PBEsol+SOC predicts that the (100) surface plane of tetragonal Al2AgTi in I-4m2 (slab thickness = 7.8 Å) has a surface energy of 1.8 J/m2.
BLYP gives the (10-10) surface of D019 WIr3 in P63/mmc (19.0 Å film) (remark: doubtful: it includes the strain energy of another functional's geometry) a surface energy of 2.1 J/m2.
HSE03 gives the (11-20) surface plane of hexagonal ScSH in P-6m2 (slab thickness = 8.7 Å) (remark: doubtful: it includes the strain energy of another functional's geometry) a surface energy of 1.2 J/m2.
LDA predicts that the (110) surface plane of tetragonal AlAgO2 in I-42d (slab thickness = 8.7 Å) (remark: doubtful: it includes the strain energy of another functional's geometry) has a surface energy of 1.6 J/m2.
MACE-MPA-0 (machine-learned potential) gives the (101) surface plane of tetragonal Mn4WNb5 in P4/mmm (slab thickness = 12.0 Å) a surface energy of 2.6 J/m2.
HISS predicts that the (001) surface plane of monoclinic MnTiO4 in P2/c (slab thickness = 7.3 Å) (remark: not the ground state; doubtful: it includes the strain energy of another functional's geometry) has a surface energy of 1.6 J/m2.
r2SCAN+D3(BJ) gives the (11-20) surface plane of rhombohedral HfMgAs2 in R-3m (slab thickness = 11.4 Å) a surface energy of 1.4 J/m2.
r2SCAN gives the (110) surface plane of tetragonal Pd4Te in P-421c (slab thickness = 7.6 Å) a surface energy of 1.2 J/m2.